When a C atom (in C3H9Si; bonded to 3 H and Si; one of 3 alike) of reacted SiMe3Cl (split into C3H9Si (on F) and Cl (on Ga)) on fluorinated β-Ga2O3(010), with 2.9 terminal F and 8.7 bridging F per nm² (coverage 0.73 per nm²) is calculated with r2SCAN ΔSCF on r2SCAN+rVV10 geometries (remark: its lab check passed, but had no case like this; the surface is metastable, as it has a lower form; other products may be lower), the C 1s core ionization energy (relative to the vacuum level of the surface with no adsorbate, calibrated using one experimental peak) is 290.03 eV.